First-principles data

- PtCuZn3Sn2 [P63/mmc], Bi substituting for Sn, 1 in 12: r²SCAN electronic density of states near the Fermi level (within about 0.4 eV) 0.257 states/eV per atom
- TiHfSi4 [Pmma]: N12 electronic density of states near the Fermi level (within about 0.4 eV) 0.293 states/eV per atom
- BiSc4Te2S [Pmmm]: OFR2 electronic density of states near the Fermi level (within about 0.4 eV) 0.624 states/eV per atom
- Al3RhHf2 [R-3m], substitutional Ge on the Al site (GeAl), 8.33% Ge doping: r²SCAN electronic density of states near the Fermi level (within about 0.4 eV) 0.668 states/eV per atom